Computed values

Al1 Ga2 Sb3(010) surface in Imm2, orthorhombic, 13.0 Å thick layer
functional: RPBE
ionization potential: 4.37 eV

Nb1 O4 Y1(010) surface in Imm2, orthorhombic, 6.6 Å thick layer
functional: HSE06@PBE
ionization potential: 7.90 eV